Calculated properties

According to an optimally tuned hybrid with spin-orbit coupling, MoW₇Se₁₆ [#187] has a calculated band gap E_g of 1.27 eV.

At the DFT (r2SCAN) level, Ni5B3 [I4/mcm] shows a magnetic moment of 0.00 μB/atom.